Simulation summary

Within MACE-MPA-0 (machine-learned potential), FeRu₆Zn in #123 (remark: without LO-TO splitting) is found to have a maximum zone-center phonon frequency (no LO-TO splitting) of 206 cm⁻¹.

Sc2LiAgTe4 in Ima2 was studied in MACE-MPA-0+D3(BJ) (machine-learned potential) (remark: without LO-TO splitting), where its maximum zone-center phonon frequency (no LO-TO splitting) equals 372 cm⁻¹.